Simulation summary

crystal, system, theory, remark, EC − EF at the interface that the polarisation points away from [eV], electron barrier height for polarization directed toward the interface [eV], Φp (P pointing away from the interface) [eV], depth of the valence-band maximum below the electrode Fermi level (P toward the interface) [eV]
Rh(001)/w-AlN(0001)/Rh(001) capacitor in short circuit, "thickness = 8 cation planes, misfit strain applied to the fcc Rh electrodes, abrupt interfaces and a single domain assumed", TASK on r2SCAN+rVV10 geometries, the same calculation in HSE06 missed its lab check, 4.17, 4.10, 1.84, 1.92